Calculated properties

amorphous SiO2 with 4.1 F atoms/nm², C atom (bonded to 3 H and N; one of 2 alike) of intact adsorbed 1,3-dimethylimidazol-2-ylidene, adsorption density 0.69 nm⁻² by r²SCAN ΔSCF on r²SCAN+rVV10 geometries (remark: its lab check passed, but had no case like this; one small patch, and a learned potential made the glass; the surface is metastable, as it has a lower form) => C 1s core ionization energy (relative to the vacuum level of the surface with no adsorbate, calibrated using one experimental peak) 292.32 eV
fluorinated monoclinic HfO2(001), with 7.6 bridging F per nm², C atom (bonded to O and 2 C; one of 2 alike) of intact adsorbed acetylacetone (enol), coverage 0.95 per nm² by HSE06 ΔSCF on r²SCAN+rVV10 geometries (remark: its lab check passed, but had no case like this; one of several forms of this termination; the surface is metastable, as it has a lower form; less sure, as electrons probably drifted into a level that the hole pulls down) => C 1s core ionization energy (relative to the vacuum level of the surface with no adsorbate, calibrated using one experimental peak) 293.72 eV
hydroxylated α-Al2O3 (0001) facet with bridge-bonded OH at a surface concentration of 15.3/nm², C atom (in a molecule with no bond to the surface; bonded to H, 2 C and Ru; one of 4 alike) of intact adsorbed tricarbonyl(1,3-cyclohexadiene)ruthenium, adsorption density 0.73 nm⁻² by HSE06 ΔSCF on r²SCAN+rVV10 geometries (remark: its lab check passed, but had no case like this) => C 1s core ionization energy (relative to the vacuum level of the surface with no adsorbate, calibrated using one experimental peak) 289.26 eV